Calculated properties

## In5Ga2P7 (indium gallium phosphide) (I-4m2)
PBEsol+D3(BJ) results
remark: doubtful: it includes the strain energy of another functional's geometry
enthalpy of formation: -0.18 eV atom⁻¹

## BeZn3O4 (beryllium zinc oxide) (P-4m2)
DFT (r2SCAN) results
enthalpy of formation: -1.88 eV atom⁻¹